Compound & Symmetry & Method & G-modulus [GPa] & E [GPa] \\
\hline
ordered Hg0.4Cd0.4Zn0.2Se & C2 & r²SCAN+rVV10 & 16 & 44 \\
Bi2Se & P-3m1 & r²SCAN+D4 & 18 & 46 \\
ordered GeSe0.25S0.75 & P-1 & r²SCAN+D4 & 21 & 51 \\
AgCd2InS4 & Cm & r²SCAN+rVV10 & 14 & 40 \\
Y4ZrRh5 & P4/mmm & r²SCAN & 36 & 98 \\
PtSnTh & F-43m & r²SCAN & 46 & 122 \\
Co3GdSi2 & Imma & r²SCAN & 114 & 283 \\
La4O4SSe2 & Amm2 & r²SCAN+rVV10 & 37 & 97 \\
La3SnTe2 & C2/c & r²SCAN+rVV10 & 31 & 78 \\
MoSc2 & P4/nmm & r²SCAN+rVV10 & 46 & 117 \\
CdIrY4 & F-43m & r²SCAN & 28 & 72 \\
O6Sn3W & R3 & r²SCAN & 19 & 46 \\
LaMgO6SbSr & Pc & r²SCAN & 81 & 203 \\
As3Sn4 & R-3m & GGA-PBEsol & 35 & 86 \\
NdMg5Bi4 & P-3m1 & r²SCAN & 17 & 45 \\
KSc3Se4 & P63/mmc & r²SCAN & 33 & 84 \\
F6PdTi & R-3 & r²SCAN & 22 & 49 \\
Ba3Ge2Sb4 & P21/c & r²SCAN+rVV10 & 20 & 51 \\
ScTi2Sn & Cmcm & r²SCAN & 54 & 135 \\
calcium orthogermanate (Ca2GeO4) & P21/c & r²SCAN & 46 & 119 \\
Ga4O7Ra & Pnma & r²SCAN & 30 & 77 \\
MnGe2Se4 & R-3m & r²SCAN & 18 & 46 \\
Cr2UO6 & P-31m & r²SCAN & 87 & 231 \\
LuO4Pa & P4/mmm & r²SCAN & 95 & 249 \\